gaseous VOBr2⁻, triplet, anion of: dibromooxovanadium / ωB97M-V//ωB97X-D3(BJ) (remark: the singlet is spin-contaminated, so the true gap is probably about twice this) / S–T gap E_singlet − E_triplet (without ZPVE) 0.35 eV
gas-phase ion-pair formation e⁻ + nHexNH2 → CH3CH2CH2CH2CH2CHNH2⁺ + H⁻ + e⁻, parent molecule: hexylamine / r2SCAN-D4//ωB97X-D3(BJ) (remark: not checked against measurements) / thermochemical threshold at 0 K 8.57 eV
monoclinic HfO2 (space group P21/c), substitutional lanthanum on the hafnium site, charge +1, spin 1, about C1 symmetry, nucleus: O with 2 Hf at 2.04 to 2.22 Å, 1 O at 2.29 Å and 1 La at 2.34 Å, with the most spin, mean of 2 alike / DD-PBE0 on HSE06 geometries (remark: a lower, rearranged state exists) / ¹⁷O isotropic hyperfine coupling constant -28.4 MHz / axial component of the ¹⁷O hyperfine tensor, (A∥ − A_iso)/2 -40.0 MHz / electric quadrupole interaction constant eQV_zz/h of O-17 -8.45 MHz / net spin within the atom's Voronoi cell 0.496 electrons
gas-phase dissociative electron attachment e⁻ + AsHMe2 → AsHMe + CH3⁻ / r2SCAN-D4//ωB97X-D3(BJ) (remark: not checked against measurements) / thermochemical threshold at 0 K 2.61 eV
Pd5Al (space group Pnma) / rev-vdW-DF2 / cell volume per atom 15 Å3/atom
MoI3 adsorbate on Mo(110) / r2SCAN+rVV10//rev-vdW-DF2 (remark: the same calculation in rev-vdW-DF2 missed its lab check on binding energies; a bond is so stretched that an adsorbate may be little more than its pieces; some starts fell apart, so it may be short-lived) / adsorption Gibbs free energy ΔG_ads(T, p) at T = 200 °C and p = 10 Pa, harmonic approximation -5.79 eV / adsorption Gibbs free energy ΔG_ads(T, p) at T = 300 °C and p = 10 Pa, harmonic approximation -5.49 eV / adsorption Gibbs free energy ΔG_ads(T, p) at T = 400 °C and p = 10 Pa, harmonic approximation -5.20 eV
zinc blende ZnO with Sr on 25% of the cation sites, stress-free, one quasi-random Zn36Sr12O48 cell / DFT (PBEsol) (remark: not checked against measurements) / unit-cell parameter a 4.752 Å
polar Pca2_1 HfO2(001) slab between the Ta faces of two TaC(111) electrodes shorted together, 8 cation planes thick, rock-salt TaC strained to fit the film, abrupt single-domain model, polarization counted from cubic fluorite / RPBE on r2SCAN+rVV10 geometries (remark: the same calculation in HSE06 missed its lab check) / electron Schottky barrier height with polarization pointing away from the interface 1.29 eV / n-type Schottky barrier with polarisation pointing towards the interface 1.89 eV / hole Schottky barrier height with polarization pointing away from the interface 3.31 eV / hole barrier height for polarization directed toward the interface 2.72 eV
a regular Ga-O bond near the interface of amorphous Al2O3 on amorphous In3GaZn2O8, 0.4 Å into the amorphous Al2O3 from interface 1, total charge 0, reaction: Ga-O + NH3 → Ga-NH2 + H-O / RPBE (remark: one path at one site in one model; a doubtful saddle; no saddle lies above both ends; the products have a lower arrangement; not checked against measurements) / barrier height for the reverse reaction 0.00 eV
an adlayer of N(CH3)2 on Al-terminated Al3Ti(110), 1.4 nm² cell / optB88-vdW//rev-vdW-DF2 (remark: not checked against measurements) / Ē_f per adsorbate (θ = 5.7 nm⁻², zero of energy: CH4(g), NH3(g), H2(g)) 1.24 eV / Ē_f per adsorbate (θ = 6.4 nm⁻², zero of energy: CH4(g), NH3(g), H2(g)) 1.51 eV
amorphous InGaZnO_x (In/Ga/Zn molar ratio 4/1/1), In atom (bonded to 6 O; 2.97 Å from the defect) at interstitial H (charge -1; as H on metal; nearest metals In at 1.9 Å, In at 2.0 Å, Ga at 2.8 Å, In at 3.0 Å and In at 3.1 Å) / HSE06 on r2SCAN geometries (remark: such values missed their lab check, which had only other elements; a learned potential made the glass; usually not the lowest form at this charge) / C_Q (e²qQ/h) of ¹¹⁵In -186 MHz
acetic acid adsorbed on bare β-Si3N4(0001), coverage 0.67 per nm², reacted: split into C2H3O (on N and Si) and OH (on Si), 1 C-O bond opened / ωB97M-V//r2SCAN+rVV10 (remark: not checked against measurements; the surface is metastable, as it has a lower form; other products may be lower) / reactive adsorption energy relative to the gas-phase molecule (negative = exothermic) -6.07 eV
Gd,Ce-codoped polar orthorhombic (Pca2_1) Hf0.5Zr0.5O2 with Gd on 12.5% and Ce on 6.25% of the cation sites and compensating vacancies on 3.12% of the O sites, stress-free, one quasi-random Hf13Zr13Gd4Ce2O62 cell / r2SCAN+rVV10 (remark: the polar phase is strongly distorted; a more distorted form of the stress-free polar phase is lower) / mass density 8.083 g/cm³ / effective polar phonon frequency 220 1/cm
Cu2O(100) surface bearing 5.6 bridging OH groups per nm², representing the native oxide of copper, reaction Mo(MeCp)(CO)2(NO) → Mo(MeCp)(CO)(NO)* + CO (Mo(MeCp)(CO)2(NO) = dicarbonyl(methylcyclopentadienyl)(nitrosyl)molybdenum), 1.43 nm² cell / r2SCAN+rVV10 / Mo–O separation at the saddle point for the bond that forms 2.38 Å / Mo–C separation at the saddle point for the bond that breaks 2.60 Å / lower bound on ν_imag of the transition state 98 1/cm
the gas-phase dissociation Hdmap → (CH3)2NCH2CHCH3 + OH, parent molecule: 1-dimethylamino-2-propanol / PBE0-D3(BJ)//ωB97X-D3(BJ) (remark: not checked against measurements) / BDE at 0 K 3.97 eV
adsorbate-free Ir(111), surface Ir atom (bonded to 9 Ir, and to C of the adsorbate; 0.1 Å above the adsorbate-free surface's top heavy atom) beside reacted Ru(EtCp)2 (split into C14H17Ru (on Ir) and H (on Ir)), coverage 0.98 per nm² / r2SCAN ΔSCF on r2SCAN+rVV10 geometries (remark: its lab check passed, but had no case like this; other products may be lower) / Fermi-referenced Ir 4f7/2 XPS binding energy calibrated to a single measured peak 60.61 eV / Ir 4f7/2 core-level shift with respect to the substrate line -0.19 eV / Ir 4f7/2 core-level shift excluding final-state screening, relative to the same line of the substrate -0.32 eV / final-state contribution to the Ir 4f7/2 core-level shift relative to the substrate peak 0.13 eV